Simulation summary

MgTe2O5 [Pbcn], Te_Mg, in the growth limit that most favours this defect by r2SCAN with HSE06 band edges => energy of formation for net charge +2 with the electron chemical potential at the VBM -0.87 eV, energy of formation for net charge +1 with the electron chemical potential at the VBM 1.48 eV, energy of formation for net charge -1 with the electron chemical potential at the VBM 4.36 eV, energy of formation for net charge -2 with the electron chemical potential at the VBM 6.14 eV
CdAlSbS [R3m], C on Sb's site, in the growth that favours it most by r2SCAN+rVV10 with HSE06 band edges => energy of formation for net charge 0 with the electron chemical potential at the VBM 3.04 eV, energy of formation for net charge -1 with the electron chemical potential at the VBM 3.09 eV
Zn3InGaO6 [R3m], In on Ga's site, in the growth that favours it most by r2SCAN with HSE06 band edges => energy of formation for net charge 0 with the electron chemical potential at the VBM 0.56 eV
ZnAlSbTe [R3m], Eu_Zn, in the growth limit that most favours this defect by r2SCAN+rVV10 with HSE06 band edges => energy of formation for net charge +1 with the electron chemical potential at the VBM 2.10 eV, energy of formation for net charge 0 with the electron chemical potential at the VBM 1.99 eV, energy of formation for net charge -1 with the electron chemical potential at the VBM 4.49 eV
GeSeS [P21/c], Al_Ge, in the growth limit that most favours this defect by r2SCAN+rVV10 with HSE06 band edges (remark: further charges may be stable) => energy of formation for net charge 0 with the electron chemical potential at the VBM 1.15 eV, energy of formation for net charge -1 with the electron chemical potential at the VBM 1.91 eV
MoO3 [Pna21], Cl on O's site, site 4a at 0.25 0.27 0.04, in the growth that favours it most by r2SCAN with HSE06 band edges (remark: further charges may be stable) => energy of formation for net charge +1 with the electron chemical potential at the VBM -1.02 eV
AsS [Pbcn], V_As, Wyckoff 8d, x = 0.12, y = 0.14, z = 0.2, optimal growth conditions for forming this defect by r2SCAN+rVV10 with HSE06 band edges => energy of formation for net charge +1 with the electron chemical potential at the VBM 0.48 eV, energy of formation for net charge -2 with the electron chemical potential at the VBM 3.40 eV, energy of formation for net charge -3 with the electron chemical potential at the VBM 4.91 eV
AgBi4F13 [I-4], Bi_Ag, in the growth limit that most favours this defect by r2SCAN with HSE06 band edges (remark: further charges may be stable) => energy of formation for net charge +2 with the electron chemical potential at the VBM -3.67 eV, energy of formation for net charge +1 with the electron chemical potential at the VBM -0.31 eV
K2NiF4-type Ba2ZrO4, H_i, in the growth limit that most favours this defect by r2SCAN with HSE06 band edges => energy of formation for net charge +1 with the electron chemical potential at the VBM -1.71 eV, energy of formation for net charge -1 with the electron chemical potential at the VBM 4.82 eV
ZnGaAsS [R3m], Co_Zn, in the growth limit that most favours this defect by r2SCAN with HSE06 band edges (remark: further charges may be stable) => energy of formation for net charge 0 with the electron chemical potential at the VBM 0.19 eV, energy of formation for net charge -1 with the electron chemical potential at the VBM 1.38 eV, energy of formation for net charge -2 with the electron chemical potential at the VBM 4.18 eV
Sr2InTaO6 [P21/c], Ta on In's site, in the growth that favours it most by r2SCAN with HSE06 band edges (remark: further charges may be stable) => energy of formation for net charge +2 with the electron chemical potential at the VBM -6.91 eV, energy of formation for net charge +1 with the electron chemical potential at the VBM -2.11 eV, energy of formation for net charge 0 with the electron chemical potential at the VBM 2.83 eV, energy of formation for net charge -1 with the electron chemical potential at the VBM 7.98 eV
ternary skutterudite Ge3Ir2S3 [R-3], P_S, 18f position, fractional coordinates 0.05, 0.6, 0.1, synthesis conditions most favouring the defect by r2SCAN with HSE06 band edges => energy of formation for net charge 0 with the electron chemical potential at the VBM 0.55 eV, energy of formation for net charge -1 with the electron chemical potential at the VBM 0.56 eV